Simulation summary

Calculations on SiH2Cl2 on bare WC(0001) (W termination) (adsorbed without dissociation, 1.14/nm²) with r²SCAN+rVV10 (remark: at best metastable, as a reacted form is lower in r2SCAN+rVV10) yield a min. d(Si–W), adsorbate Si to surface W of 2.51 Å, a min. d(Cl–W), adsorbate Cl to surface W of 2.65 Å, a min. d(H–W), adsorbate H to surface W of 1.84 Å, a largest change in Si-H bond length on adsorption of 0.223 Å and a largest change in Si-Cl bond length on adsorption of 0.135 Å.

With rev-vdW-DF2, we obtain for SiH2(CH3)2/W(110) a minimum bond length from adsorbed-species silicon to surface tungsten of 2.60 Å, a minimum bond length from adsorbed-species hydrogen to surface tungsten of 1.81 Å, a longest C–Si bond in the adsorbed species of 1.91 Å and an intra-adsorbate Si–H bond length of 1.75 Å.